compound  space group  system  theory  volume that one added Co atom takes up [Å³]  change of the cell's net moment with one Co atom added [μB]
Cd4 Hg1 Te5  R3m  interstitial cobalt atom  r²SCAN+rVV10  -2.5  1